Simulation summary

Calculations on BCl3 on 1 ML H-capped 4H-SiC(000-1) (one H atop each top C) (adsorbed without dissociation, 1.02/nm²) with r2SCAN+rVV10 yield a distortion energy of the surface on adsorption of 0.00 eV, a distortion energy of the adsorbate, E_dist,ads of 0.00 eV, an E_int between the deformed adsorbate and surface of -0.32 eV, a nonlocal dispersion contribution to the adsorption energy of -0.25 eV, a ΔZPE of adsorption of 0.01 eV and a highest-frequency harmonic mode of the adsorbate of 945 cm⁻¹.

With HSE06 on r2SCAN geometries, we obtain for an In atom (bonded to 6 O; 3.72 Å from the defect) at an O vacancy (charge +2; the missing O was bonded to 1 In and 3 Zn; nearest metals Zn at 2.2 Å, In at 2.3 Å, Zn at 2.3 Å, Zn at 2.9 Å and Zn at 3.7 Å) in a-In–Ga–Zn–O with cation ratio In:Ga:Zn = 5:1:6 (remark: such values missed their lab check, which had only other elements; a learned potential made the glass; includes a lasting rearrangement of the glass) a nuclear quadrupole interaction constant C_Q(¹¹⁵In) of 204 MHz.

With r2SCAN+rVV10, we obtain for a neutral S atom on Ge's site in clean Ge(001) 2×1 (slab model with a 1.28 nm² lateral cell) (remark: this method missed its lab check; its electronic state is in doubt; may include the trapping of the dopant's carrier) a ΔE(9→4) between dimer rows, negative when favorable of -0.32 eV.

Calculations on an O atom (bonded to 2 Ga and 1 Zn at 1.85 to 1.98 Å) in amorphous Ga-Zn oxide (Ga:Zn = 2:1) (defect-free, quenched sample 6) with r²SCAN (remark: such values missed their lab check; a learned potential made the glass; the sign means little, as η is near 1) yield a ¹⁷O quadrupolar coupling constant C_Q of -5.25 MHz and an EFG asymmetry parameter η of 0.99.

Calculations on the Mn_Ga–S_N complex in wurtzite gallium nitride (charge state +1, S = 2, approximately Cs symmetry) with DD-PBE0 on HSE06 geometries yield a summed spin population Σρ(Ga) of 0.11 electrons, a summed spin population Σρ(Mn) of 3.71 electrons, a summed spin population Σρ(N) of 0.12 electrons and a summed spin population Σρ(S) of 0.07 electrons.

Calculations on a Ga atom (bonded to 4 O; 3.70 Å from the defect) at an O vacancy (charge +2; the missing O was bonded to 1 In, 1 Ga and 2 Zn; nearest metals In at 2.2 Å, Zn at 2.3 Å, Ga at 2.5 Å, Zn at 2.6 Å and In at 3.6 Å) in a-In–Ga–Zn–O with cation ratio In:Ga:Zn = 3:2:1 with HSE06 on r2SCAN geometries (remark: such values missed their lab check; a learned potential made the glass; includes a lasting rearrangement of the glass) yield a ⁷¹Ga quadrupole coupling constant (C_Q) of 3.9 MHz.

With PBE0-D3(BJ) on r2SCAN+rVV10 geometries, we obtain for the reaction La-O + H2 → La-H + H-O of one molecule with one La-O bond in La2Si2O7 (amorphous) (attack at the La of one LaO8 unit, on a typical 2.53 Å bond whose leaving O is shared by 4 La at 93°, 103° and 111° to it) (remark: barely checked against measurements; a learned potential made the glass; other bonds change too; probably about 0.2 eV too low, to judge by coupled cluster on molecules; the search is unsure in glasses with a metal) a barrier to reaction from the molecule's energetically most favourable state beside the bond of 1.59 eV.

Calculations on the mean spectrum of 8 random O atoms in a-InZnO (In:Zn = 1:5) (defect-free quenched configuration #2, spectral broadening 1 eV, measured ZnO peak used as the energy calibration standard) with r2SCAN with half a core hole (remark: not checked against measurements; a learned potential made the glass) yield an O K-edge absorption intensity at the top of peak 1 of 2 (as a cross section) of 0.96 Mb and a X-ray absorption cross-section σ at the 2nd of 2 O K-edge peaks of 1.07 Mb.

Calculations on a hydroxyl's O at interstitial H (charge +1) in amorphous In-Ga-Zn oxide (In:Ga:Zn = 1:1:4) with LAK with a full core hole on r2SCAN geometries (remark: such values missed their lab check; a learned potential made the glass; most sites include a lasting rearrangement of the glass) yield a mean O K-edge absorption onset over 23 sites (cross-section threshold 0.25 Mb, 1 eV broadening, calibrated to the measured ZnO peak) of 533.64 eV, an O K-edge XANES onset energy (minimum across 23 sites, 0.25 Mb cross-section criterion, 1 eV broadening, energy scale aligned with the measured ZnO peak) of 532.48 eV, a maximum O K-edge absorption onset over 23 sites (cross-section threshold 0.25 Mb, 1 eV broadening, calibrated to the measured ZnO peak) of 534.27 eV, a 1σ spread in the O K-edge onset energy across 23 sites of 0.42 eV, a mean O K-edge absorption threshold energy over the 4 sites coordinated to 1 Ga and 2 Zn (defined at 0.25 Mb, 1 eV broadening, energy axis calibrated on the measured ZnO peak) of 533.98 eV and a mean O K-edge absorption threshold energy over the 6 sites coordinated to 1 In and 2 Zn (defined at 0.25 Mb, 1 eV broadening, energy axis calibrated on the measured ZnO peak) of 533.61 eV.

With r2SCAN+rVV10 on rescaled rev-vdW-DF2 geometries, we obtain for Rh substituting for one Cu atom at a depth of 3.7 Å in Cu(110) (remark: the same calculation in rev-vdW-DF2 missed its lab check on pure metals) an energy to replace one copper atom with rhodium using the elemental solids as reservoirs of -0.07 eV.

With r2SCAN+rVV10, we obtain for the reaction N2H4 → NHNH2* + H* (dissociative adsorption) on bare RuO2(110) (1.18 nm² cell) (remark: r2SCAN+rVV10's magnetism here may be an artefact) a transition-state interatomic distance of the H–N bond broken in the reaction of 1.32 Å and a lower bound on the TS imaginary frequency of 1219 cm⁻¹.

Calculations on the etch step (*Ge)2(*GeH)Ge(SH) + HCl(g) → (*Ge)(*GeH)GeCl(SH) + *GeH (HCl breaking the Ge-Ge back bond) on Ge(100)-(2×1), with one SH and one H on each dimer, and every SH on the same side of the row (at a site where one Ge atom starts bonded to S at 2.26, Ge at 2.45, Ge at 2.46, Ge at 2.50 Å, 1.28 nm² cell) with r2SCAN+rVV10 (remark: not checked against measurements) yield an energy of adsorption before the reaction step (negative if bound) of -0.31 eV, a reaction energy with the separated reactants as the zero of energy of 0.38 eV and an energy of reaction at the most stable site found, referenced to the separated reactants of 0.29 eV.